First-principles data

With r²SCAN, we obtain for BaPtP2O7 (#62) an electron effective mass of 6.80 electron masses.
With r2SCAN+rVV10, we obtain for Tl3ScNp2Te6 (#12) an electron effective mass of 1.20 electron masses.
With r2SCAN+rVV10, we obtain for Cs6PbCl8 (#148) an electron effective mass of 2.70 electron masses.
Calculations on Ca2LaPaBi4 (P2/m) with r2SCAN+rVV10 yield an electron effective mass of 3.40 electron masses.